First-principles data

* ordered NbSe$_{0.75}$S$_{1.25}$ (Cm, #8): rev-vdW-DF2 (remark: doubtful: it includes the strain energy of another functional's geometry) formation energy from the elements -1.06 eV atom⁻¹